SiO2(101) surface (α-cristobalite) bearing 4.9 OH/nm² as single silanols, reaction O-SbI2* + H2O → O-SbI(OH)* + HI (co-reactant's ligand exchange; following O-H* + SbI3 → O-SbI2* + HI; the grafted Sb is bonded to one O of the surface), periodic surface cell, 1.63 nm² by transition-state theory on ωB97M-V//r2SCAN+rVV10 with a CCSD(T) cluster correction (remark: r2SCAN+rVV10 missed its lab check on barriers; a lower path may exist) → log10 of the rate constant of crossing the barrier in s⁻¹ (from the adsorbed state, 300 °C) 1.8, log10 of the rate constant of crossing the barrier in s⁻¹ (from the adsorbed state, 400 °C) 3.3
β-Si3N4(0001) with NH2 at 6.0 × 10¹⁴ cm⁻² and NH at 6.0 × 10¹⁴ cm⁻², reaction N-SiMe(NMe2)2* + NH3 → N-SiMe(NH2)(NMe2)* + HNMe2 (co-reactant's ligand exchange; following N-H* + SiMe(NMe2)3 → N-SiMe(NMe2)2* + HNMe2; the grafted Si is bonded to one NH of the surface), slab area 1.50 nm² per cell by transition-state theory on HSE06-D3(BJ)//r2SCAN+rVV10 (remark: r2SCAN+rVV10 missed its lab check on barriers) → log10 of the rate constant of crossing the barrier in s⁻¹ (from the adsorbed state, 300 °C) -3.5, log10 of the rate constant of crossing the barrier in s⁻¹ (from the adsorbed state, 400 °C) -1.4